First-principles data

Calculations on missing oxygen atom in amorphous In-Zn oxide with an In-to-Zn atomic ratio of 1:3 (153-atom model no. 5) with HSE06 (remark: a learned potential made the glass; not checked against measurements; the RPA puts such levels lower in energy) yield an energy of the conduction band minimum relative to the (+2/0) transition level, between each charge state's most favourable site of -0.07 eV.
With HSE06, we obtain for O2 as a molecular interstitial in an amorphous oxide with cation composition In:Zn = 5:1 (void-adjacent site whose q = 0 configuration is triplet O2 with neither O metal-bound) (remark: a learned potential made the glass; not checked against measurements, and a related check on crystals missed; one site in one model; includes a lasting rearrangement of the glass) a transition level ε(0/-) measured down from the CBM of 0.51 eV and a transition level ε(-/2-) measured down from the CBM of 0.42 eV.
With DD-PBE0, we obtain for N_O in low-density a-InGaZnO4 (4.75 g/cm³) (original O-site coordination: 1 Ga + 3 Zn at 1.86, 1.96, 2.00 and 2.07 Å, respectively) (remark: a learned potential made the glass; not checked against measurements, and a related check on crystals missed; one site in one model) a transition level ε(+/-) measured down from the CBM of 1.92 eV and a transition level ε(+/-) measured from the VBM of 1.85 eV.
Calculations on N occupying the oxygen site in amorphous 2:2:1 In-Ga-Zn oxide (in place of an O atom that had three In nearest neighbors at 2.04, 2.06 and 2.07 Å) with HSE06 (remark: a learned potential made the glass; not checked against measurements, and a related check on crystals missed; a single hole may be bound too weakly; one site in one model) yield a transition level ε(+/0) measured down from the CBM of 1.04 eV, a transition level ε(0/-) measured down from the CBM of 1.11 eV, a transition level ε(+/0) measured from the VBM of 1.35 eV and a transition level ε(0/-) measured from the VBM of 1.28 eV.
With DD-PBE0, we obtain for O_i in a-Ga2O3 (peroxo species when q = 0, r(O–Ga) = 1.92, 2.08 Å and, for the partner atom, r(O′–Ga) = 1.89, 2.10 Å) (remark: a learned potential made the glass; not checked against measurements, and a related check on crystals missed; a single hole may be bound too weakly; one site in one model; includes a lasting rearrangement of the glass) a transition level ε(-/2-) measured down from the CBM of 2.47 eV and a transition level ε(-/2-) measured from the VBM of 2.51 eV.
With HSE06 (relaxed in HSE06), we obtain for Cl occupying the oxygen site in amorphous 2:1:2 In-Ga-Zn oxide (original O-site coordination: 1 Zn + 3 In at 2.01, 2.08, 2.19 and 2.24 Å, respectively) (remark: a learned potential made the glass; not checked against measurements; one site in one model; the ion has left its site, so it's more like an interstitial near a neutral vacancy) a transition level ε(+/-) measured down from the CBM of -0.44 eV.
Calculations on F occupying the oxygen site in amorphous 1:3:6 In-Ga-Zn oxide (O site originally coordinated by four Zn atoms at 1.93, 1.98, 2.00 and 2.11 Å) with HSE06 (relaxed in HSE06) (remark: a learned potential made the glass; not checked against measurements; one site in one model) yield a transition level ε(+/-) measured down from the CBM of -0.54 eV.
Calculations on O interstitial in 2:3:1 (In:Ga:Zn) amorphous In-Ga-Zn oxide (peroxide site, bond lengths at q = 0: O–In 2.10 and 2.13 Å on one end, O–Ga 1.91 Å and O–In 2.33 Å on the other) with HSE06 (remark: a learned potential made the glass; not checked against measurements, and a related check on crystals missed; a single hole may be bound too weakly; one site in one model; a lower form of another sort isn't counted) yield a transition level ε(0/-) measured down from the CBM of 0.56 eV, a transition level ε(-/2-) measured down from the CBM of 1.48 eV, a transition level ε(0/-) measured from the VBM of 2.17 eV and a transition level ε(-/2-) measured from the VBM of 1.25 eV.
With HSE06, we obtain for interstitial O in amorphous In2O3 (at a site where it rests at charge 0 as a peroxide ion, with O bonded to In at 2.24 Å, In at 2.37 Å, In at 2.47 Å, and O bonded to In at 2.28 Å, In at 2.29 Å, In at 2.31 Å) (remark: a learned potential made the glass; not checked against measurements, and a related check on crystals missed; a single hole may be bound too weakly; one site in one model) a transition level ε(0/-) measured down from the CBM of 0.09 eV, a transition level ε(-/2-) measured down from the CBM of 0.72 eV, a transition level ε(0/-) measured from the VBM of 2.04 eV and a transition level ε(-/2-) measured from the VBM of 1.41 eV.
Calculations on an intact O2 molecule in the interstitial space of amorphous In–Ga–Zn oxide (In/Ga/Zn = 3/1/1) (void-adjacent site whose q = 0 configuration is triplet O2 with neither O metal-bound) with HISS (remark: a learned potential made the glass; not checked against measurements, and a related check on crystals missed; one site in one model; includes a lasting rearrangement of the glass) yield a transition level ε(0/2-) measured down from the CBM of 0.48 eV, a transition level ε(0/-) measured down from the CBM of 0.72 eV and a transition level ε(-/2-) measured down from the CBM of 0.23 eV.
With DD-PBE0, we obtain for O interstitial in amorphous Ga-Zn-O (Ga:Zn = 1:5) (peroxo species when q = 0, r(O–Zn) = 1.90, 1.97 Å and, for the partner atom, r(O′–Zn) = 2.07, 2.08 Å) (remark: a learned potential made the glass; not checked against measurements, and a related check on crystals missed; one site in one model) a transition level ε(0/2-) measured down from the CBM of 1.58 eV and a transition level ε(0/2-) measured from the VBM of 1.96 eV.
Calculations on interstitial O in amorphous Ga-Zn oxide (Ga:Zn = 2:1) (at a site where it rests at charge 0 as a peroxide ion, with O bonded to Ga at 2.04 Å, Ga at 2.21 Å, and O bonded to Zn at 1.94 Å, Ga at 2.03 Å) with HSE06 (relaxed in HSE06) (remark: a learned potential made the glass; not checked against measurements, and a related check on crystals missed; the RPA puts such levels lower in energy; one site in one model) yield a transition level ε(0/2-) measured down from the CBM of 1.75 eV.
With r2SCAN, we obtain for N occupying the oxygen site in amorphous 1:3:2 In-Ga-Zn oxide (O site originally coordinated by three Ga at 1.86, 1.87 and 2.19 Å and one In at 2.30 Å) (remark: a learned potential made the glass; not checked against measurements, and a related check on crystals missed; a single hole may be bound too weakly; one site in one model) a transition level ε(0/-) measured down from the CBM of 0.97 eV and a transition level ε(0/-) measured from the VBM of 0.65 eV.
With r2SCAN, we obtain for O interstitial in 5:1:6 (In:Ga:Zn) amorphous In-Ga-Zn oxide (at a site where it rests at charge 0 as a peroxide ion, with O bonded to Zn at 2.00 Å, In at 2.18 Å, and O bonded to Zn at 2.05 Å, In at 2.20 Å, In at 2.34 Å) (remark: a learned potential made the glass; not checked against measurements, and a related check on crystals missed; the RPA puts such levels lower in energy; one site in one model; includes a lasting rearrangement of the glass) a transition level ε(0/2-) measured down from the CBM of 0.73 eV.
With HSE06 (relaxed in HSE06), we obtain for amorphous indium zinc oxide (2:1 In:Zn) with one O replaced by N (O site originally coordinated by two Zn at 1.94 and 2.03 Å and two In at 2.19 and 2.20 Å) (remark: a learned potential made the glass; not checked against measurements, and a related check on crystals missed; the RPA puts such levels lower in energy; one site in one model; the glass itself moved as HSE06 relaxed it) a transition level ε(+/-) measured down from the CBM of 0.51 eV.
Calculations on N occupying the oxygen site in amorphous 4:2:3 In-Ga-Zn oxide (first coordination shell of the O site before defect formation: Ga 1.82 Å, Zn 1.97 Å, Zn 2.02 Å, In 2.26 Å) with HSE06 (remark: a learned potential made the glass; not checked against measurements, and a related check on crystals missed; the RPA puts such levels lower in energy; one site in one model) yield a transition level ε(+/-) measured down from the CBM of 0.90 eV.